Calculated properties

amorphous InGaZnO4, O atom (neighbours Ga at 1.91 Å (which has 4 O), In at 2.21 Å (4 O), In at 2.33 Å (6 O), In at 2.42 Å (6 O); 1.95 Å from the defect) at an O vacancy (charge +2; the missing O was bonded to 3 In and 1 Zn; nearest metals In at 2.2 Å, Zn at 2.3 Å, In at 2.4 Å, In at 2.6 Å and Ga at 3.1 Å), 1 eV broadening, energy scale calibrated to ZnO's measured peak / LAK with a full core hole on r2SCAN geometries (remark: such values missed their lab check; a learned potential made the glass) / rising-edge energy at 0.25 Mb in the O K-edge absorption spectrum: 531.90 eV / centroid energy of the O K-edge absorption spectrum between 528 and 548 eV: 538.02 eV / O K-edge XAS peak position (1st of 3 peaks): 533.0 eV / O K-edge photoabsorption peak location (no. 2 of 3): 540.4 eV / E_peak (O K-edge absorption, peak 3 of 3): 546.4 eV